DFT results

rev-vdW-DF2 predicts that triclinic FeS6F2 (P-1, no. 2) (ferromagnetic order) (remark: doubtful) has a hole mass (harmonic mean over directions) of 4.857 m_e.
DFT (PBEsol) gives orthorhombic BaGa2Se2Te2 (Cccm, no. 66) a hole mass (harmonic mean over directions) of 0.566 m_e, a shear modulus (Hill average) of 15.54 GPa, a Young's modulus (Hill average) of 39.10 GPa, a Poisson's ratio (Hill average) of 0.258 and a longitudinal speed of sound in a polycrystal of 3.025 km/s.